Simulation summary

Formula & Symmetry & Method & Calculated E$_{gap}$ [eV] \\
\hline
orthorhombic HfCdMgO$_4$ & Imma & evGW@r2SCAN & 4.95 \\
cubic PbCaTl$_2$Br$_6$ & Fm$\bar{3}$m & HSE06 & 3.85 \\